Computed values

An O atom (in Cl2MoO; bonded to Mo, and to Si of the surface) of reacted MoOCl4 (split into Cl2MoO (on Si) and 2 × Cl (on Si)) on clean Si(100)-p(2×2) with buckled dimers (coverage 0.85 per nm²) was studied in HSE06 ΔSCF on r2SCAN+rVV10 geometries (remark: not checked against measurements; other products may be lower; less sure, as electrons probably drifted into a level that the hole pulls down), where its O 1s XPS chemical shift referenced to the O atom bonded to Mo in the free MoOCl₄ molecule equals -2.92 eV.